CoNi₄Si₁₀ in R-3m, at 6 gigapascals
functional: DFT (PBEsol)
change in volume: -3.297 %